Simulation summary

We ran r2SCAN+rVV10 on C15 Ni₂La and found that its formation energy is -0.3 eV/atom. As measured, Ni2La (phase not stated) has a formation enthalpy of -59.9 kJ/mol.